Computed values

Task: estimate the r2SCAN+rVV10 result for the (1 0 1) face of chalcopyrite SnMgAs2 (terminated by a half layer of As over Mg, As and Sn, from the bulk band edges).
Answer: E_vac − E_CBM 3.76 eV

Q: What does r²SCAN give for a random solid solution of Fe0.5Ni0.5B (space group Cmcm)?
A: The average magnitude of the local Fe spin moment (atomic spheres) is 1.73 μ_B.

Q: What does r²SCAN give for CrNb3S6 (chromium niobium sulfide) (space group P6322)?
A: The nearest-neighbour Cr–S distance is 2.42 Å and the nearest-neighbour Nb–S distance is 2.47 Å.

Task: estimate the r2SCAN with HSE06 band edges result for a vacancy on the Sc sublattice in Sc3Ga5O12 (scandium gallium oxide) (space group Ia-3d).
Answer: luminescence band width at room temperature for capture of an electron by the defect with charge -2 0.75 eV

Task: estimate the r2SCAN+rVV10 with HSE06 band edges result for a vacancy on the Se sublattice in Ge2Sb2Se5 (space group P-3m1) (defect at 2d (1/3, 2/3, 0.41), optimal synthesis conditions for its formation) (remark: further charges may be stable).
Answer: E_f(q = +2, EF = E_VBM) 0.34 eV, E_f(q = +1, EF = E_VBM) 0.69 eV and E_f(q = 0, EF = E_VBM) 0.82 eV

Q: What does r²SCAN give for a defect pair of a S-on-O substitution and a F-on-O substitution in monoclinic HfO2 (space group P21/c) (remark: F_O–S_O(+5) may not be converged; a level of F_O–S_O may be missing)?
A: The trap level Et − Ev (+5/+3) is 0.44 eV.

Task: estimate the r²SCAN result for the (2 1 1) face of La4Ge3 (lanthanum germanide) (space group I-43d) (terminated by a half layer of La over La and Ge).
Answer: mean surface energy γ 1.01 J/m^2 and average isotropic surface stress (positive = tensile) 0.7 N/m

Task: estimate the r2SCAN+rVV10 result for the (4 0 -1) face of Si2TeSe3 (space group Cm) (terminated by Se over Se, from the bulk band edges).
Answer: ionisation energy 5.81 eV

Task: estimate the r2SCAN+rVV10 result for the (0001) face of intermetallic Ba4NiRhZn2 (space group P-6m2) (terminated by Ba over NiZn and, on the other side, terminated by Ba over RhZn).
Answer: mean surface energy γ 0.28 J/m^2, cleavage energy 35.2 meV Å⁻² and average isotropic surface stress (positive = tensile) -0.1 N/m

Q: What does r2SCAN+rVV10 give for the (0001) surface of InSb2Se3 (space group P-3m1) (ending in Se over In)?
A: The cleavage energy is 17.8 meV Å⁻² and the scalar surface stress ½ Tr f (positive if tensile) is 0.2 N/m.

Q: What does r²SCAN give for the (10-10) face of intermetallic Mg2Pd3Sn (space group P-3m1) (terminated by MgPd over PdSn)?
A: The outward relaxation of surface Mg atoms relative to the slab center is -0.09 Å and the outward relaxation of surface Pd atoms relative to the slab center is -0.29 Å.

Q: What does r2SCAN with HSE06 band edges give for a La-on-Sr substitution in ZnSr2Si2O7 (space group P-421m) (remark: further charges may be stable)?
A: The unpaired electron number in the q = +1 state is 0.00 and the unpaired electron number in the q = 0 state is 1.

Task: estimate the HSE06 result for the (0 1 1) face of LaY2TaO7 (lanthanum yttrium tantalum oxide) (space group Cmcm) (terminated by O over 2 O, from the bulk band edges).
Answer: ionisation energy 7.04 eV

Q: What does r²SCAN give for the (1 1 0) face of CsCl-type AlRu (terminated by AlRu over AlRu)?
A: The WF is 4.77 eV.

Q: What does r²SCAN give for the (1 0 2) face of Al2MgSiN4 (space group I-42m) (terminated by 2 N over MgAl2Si, from the bulk band edges)?
A: The ionisation energy is 6.08 eV.

Q: What does r2SCAN+rVV10 with HSE06 band edges give for a vanadium-on-In substitution in InSbS3 (space group Pnma) (in the growth limit that most favours this defect)?
A: The defect formation energy E^f for a mid-gap Fermi level is 0.42 eV.

Q: What does r2SCAN with HSE06 band edges give for a Pb-on-Bi substitution in LuBiO3 (lutetium bismuth oxide) (space group Pnma)?
A: The trap level Et − Ev (+1/0) is 0.85 eV, the trap depth Ec − Et (+1/0) is 3.10 eV, the trap level Et − Ev (0/-1) is 0.95 eV and the trap depth Ec − Et (0/-1) is 3.01 eV.

Q: What does HSE06 give for C14H14CoN2O8 (space group P-1)?
A: The computed single-layer band gap is 2.62 eV.

Q: What does HSE06 give for La on Al's site next to a vacancy of Al in alpha-Al2O3 (space group R-3c) (remark: La_Al–v_Al(+2) can rearrange into a lower defect; the host may rearrange around La_Al–v_Al(+2); La_Al–v_Al(0) can rearrange into a lower defect; the host may rearrange around La_Al–v_Al(0); La_Al–v_Al can rearrange into a lower defect)?
A: The trap level Et − Ev (+2/0) is 0.53 eV and the trap depth Ec − Et (+2/0) is 7.58 eV.

Q: What does r2SCAN+U give for a random solid solution of Ba3Mn1.5V0.5O8 (space group R-3m)?
A: The average magnitude of the local Mn spin moment (atomic spheres) is 1.53 μ_B.

Q: What does r²SCAN give for the (112) surface of CaSi(PO4)2 (space group C2/m) (ending in O over O and P)?
A: The energy of occupied surface states above the valence band maximum is 1.49 eV, the offset of the empty surface band minimum below the bulk CBM is 0.11 eV and the scalar surface stress ½ Tr f (positive if tensile) is -0.4 N/m.

Q: What does r2SCAN+rVV10 with HSE06 band edges give for Cu on Zn's site in ZnTe (space group F-43m)?
A: The trap level Et − Ev (0/-1) is 0.24 eV and the trap depth Ec − Et (0/-1) is 2.08 eV.
Experimentally, ZnTe (F-43m) has a defect level above the valence band of 0.15 eV (for Cu, acceptor, Cu on Zn site) and a defect level above the valence band of 150 meV (for Cu, acceptor).

Q: What does r²SCAN give for the (0 1 0) face of M'-TaTmO4 (terminated by 2 O over Tm) (remark: 4f levels left out)?
A: The scalar surface stress ½ Tr f (positive if tensile) is 1.6 N/m.

Q: What does r2SCAN with HSE06 band edges give for a N-on-O substitution in SnBiSbO6 (space group P-31c)?
A: The unpaired electron number in the q = +3 state is 0.00, the unpaired electron number in the q = 0 state is 1 and the unpaired electron number in the q = -1 state is 0.00.

Task: estimate the r²SCAN result for the (0 0 1) face of intermetallic Co5Al6 (space group Immm) (terminated by Co over CoAl2).
Answer: scalar surface stress ½ Tr f (positive if tensile) 1.9 N/m

Task: estimate the r²SCAN result for the (10-12) face of IrMgAsO6 (space group P-31c) (terminated by 2 O over O).
Answer: scalar surface stress ½ Tr f (positive if tensile) 0.7 N/m

Task: estimate the HSE06 result for a N-on-Te substitution in HgCu2SiTe3Se (space group Cm) (4b position, fractional coordinates 0.13, 0.23, 0.76).
Answer: trap level Et − Ev (0/-1) 0.02 eV and trap depth Ec − Et (0/-1) 0.68 eV

Q: What does r²SCAN give for Pt migration by the interstitial mechanism in SiC (space group P63mc) (4H, charge +2)?
A: The ΔEm for migration in the (0 0 1) plane is 1.91 eV and the activation barrier for 3D migration (upper bound) is 2.95 eV.

Q: What does r²SCAN give for a neutral V vacancy in YBiV2O8 (space group I-4m2) (site 2b at 0 0 0.5, V-rich)?
A: The E_form is 12.31 eV.

Q: What does HSE06 give for ThP2O6F2 (space group P-3m1)?
A: The computed single-layer band gap is 7.41 eV.

Q: What does r2SCAN+rVV10 with HSE06 band edges give for Mg on Ac's site in Cs2Ac2ZrSe6 (space group C2/m)?
A: The trap level Et − Ev (+3/+1) is 0.30 eV, the trap depth Ec − Et (+3/+1) is 2.38 eV, the trap level Et − Ev (0/-1) is 1.06 eV and the trap depth Ec − Et (0/-1) is 1.62 eV.

Q: What does r2SCAN with HSE06 band edges give for a native O interstitial in T-TaYO4 (space group I41/a) (in the growth limit that most favours this defect)?
A: The E_f(q = +2, EF = E_VBM) is 1.14 eV, the E_f(q = +1, EF = E_VBM) is 1.93 eV, the E_f(q = 0, EF = E_VBM) is 2.87 eV, the E_f(q = -1, EF = E_VBM) is 5.40 eV and the E_f(q = -2, EF = E_VBM) is 7.72 eV.